Calculated properties

GGA-PBEsol run on orthorhombic BaCeO3(0 0 1) slab (Pnma), film 6.2 angstroms in thickness finished: ionization potential (IP) = 4.84 eV
GGA-PBEsol run on ordered Cd0.8Hg0.2Te(11-20) slab (R3m), film 9.2 angstroms in thickness finished: ionization potential (IP) = 5.19 eV
HSE run on ordered Zr0.5Ti0.5O2, thin (100)-oriented layer, ~10 Å thick, outermost O replaced by S finished: ionization potential (IP) = 8.06 eV
HSEsol run on Ag2HgSiTe4(1 0 0) slab (I-42m), film 9.4 angstroms in thickness finished: ionization potential (IP) = 5.69 eV
HSE06@PBE run on Ag2S(0 1 0) slab (Cmcm), film 6.9 angstroms in thickness finished: ionization potential (IP) = 6.79 eV
HSE06+D3(BJ) run on InSb(1 1 0) slab, film 9.3 angstroms in thickness finished: ionization potential (IP) = 4.95 eV; vs experiment: ionisation energy = 4.77 eV (single crystal, (110) face, 300 K, p-type, 5e14 cm-3, photoelectric emission)
GGA-PBEsol run on ordered In0.8Al0.2As(1 0 0) slab (I-4m2), film 6.4 angstroms in thickness finished: ionization potential (IP) = 4.95 eV
GGA-PBEsol run on WRuO4 (P-421m), (001) surface, 17.0 Å film finished: ionization potential (IP) = 5.32 eV
r²SCAN+rVV10 run on GeSiN2O(1 0 0) slab (P21), film 9.6 angstroms in thickness finished: ionization potential (IP) = 7.04 eV
LDA run on rocksalt CaSe(1 1 0) slab, film 12.5 angstroms in thickness finished: ionization potential (IP) = 4.46 eV
HSE06@PBE run on ordered In0.5Ga0.5P(1 0 0) slab (Pmn21), film 8.1 angstroms in thickness finished: ionization potential (IP) = 5.86 eV
GGA-PBE run on PbHCl(11-20) slab (P63/mmc), film 7.8 angstroms in thickness finished: ionization potential (IP) = 4.35 eV
HSE06@PBE run on KMgBi (P4/nmm), (100) surface, 12.2 Å film finished: ionization potential (IP) = 3.83 eV
HSE06@PBE run on GaSe, neutral Se vacancy in a sheet, 36-atom cell (remark: doubtful) finished: ionization potential (IP) = 5.84 eV
PBEsol+D3(BJ) run on hexagonal La2O2S(10-11) slab, film 9.3 angstroms in thickness finished: ionization potential (IP) = 4.84 eV
HSE06@PBE run on ZnGaPS(11-20) slab (R3m), film 7.6 angstroms in thickness finished: ionization potential (IP) = 6.28 eV
GGA-PBEsol run on MoO2, sheet finished: ionization potential (IP) = 6.68 eV
PBE+D3(BJ) run on InAl2PAs2 (Imm2), (100) surface, 4.1 Å film finished: ionization potential (IP) = 5.68 eV
GGA-PBE run on Ta2O5(0 1 0) slab (Cmmm), film 6.6 angstroms in thickness finished: ionization potential (IP) = 5.62 eV
r²SCAN run on α-quartz SiO2(0001) slab, film 16.3 angstroms in thickness finished: ionization potential (IP) = 8.71 eV; vs experiment: SiO2 (amorphous): ionisation energy = 9.4 eV
LDA run on La2SO6 (C2/c), (001) surface, 4.0 Å film finished: ionization potential (IP) = 5.63 eV
PBEsol+D3(BJ) run on BaCl2, (110) film, about 10 Å thick finished: ionization potential (IP) = 6.25 eV
PW91 run on SnGeSi4 (Imm2), (010) surface, 6.1 Å film, hydrogen-capped finished: ionization potential (IP) = 4.65 eV
HSE run on BiSbSe3 (R3m), ultrathin sheet, 2 monolayers (remark: doubtful) finished: ionization potential (IP) = 5.58 eV